formula & space group & case & theory & remark & average vF [10⁵ m/s] \\
\hline
Al1 In1 N1 Sb1 & P3m1 & - & BEEF-vdW & doubtful & 3.985 \\
Bi1 Hg1 Sn1 & I4mm & - & HSE06 & doubtful & 12.26 \\
elemental phosphorus & I4/mmm & - & rev-vdW-DF2 & doubtful & 12.33 \\
Si2BGe & C2/m & on the lattice of Si2CGe & BLYP & - & 7.546 \\